formula  space group  functional  superconducting transition temperature from isotropic Eliashberg theory [K]  expt.
KB₆  Pm-3m  isotropic Eliashberg theory in PBEsol  0.0  -
Pb₃Bi  Cmcm  isotropic Eliashberg theory in PBEsol  5.0  Pb0.75Bi0.25 (alloy, amorphous): superconducting temperature = 6.9 K (film)
YOs2  Fd-3m  isotropic Eliashberg theory in PBEsol  9.6  YOs2 (C14, P63/mmc): superconducting temperature = 4.7 K
NaPd₂Sb  Fm-3m  isotropic Eliashberg theory in PBEsol  1.7  -
ThBe₂Si₂  I4/mmm  isotropic Eliashberg theory in PBEsol  2.5  -
HfZr₂Zn  P4/mmm  isotropic Eliashberg theory in PBEsol  4.2  -
Na₂Ti₂As₂H  I4/mmm  isotropic Eliashberg theory in PBEsol  0.0  -
Pt₂HfAl  P6₃/mmc  isotropic Eliashberg theory in PBEsol  0.0  -
LaAl₂Ge₂  P-3m1  isotropic Eliashberg theory in r²SCAN  0.2  -
LiPd₂H  I4/mmm  isotropic Eliashberg theory in PBEsol  0.0  -
LuPtSn  P-62m  isotropic Eliashberg theory in PBEsol  0.0  -
ScPd₅Al₂  I4/mmm  isotropic Eliashberg theory in PBEsol  0.0  -
SrAcTl₂  Amm2  isotropic Eliashberg theory in PBEsol  1.8  -
D023-ZrGa3  I4/mmm  isotropic Eliashberg theory in r²SCAN  0.0  -
OsRhAs₂  P2₁/m  isotropic Eliashberg theory in r²SCAN  2.4  -
PbThSe  P4/nmm  isotropic Eliashberg theory in PBEsol  0.0  -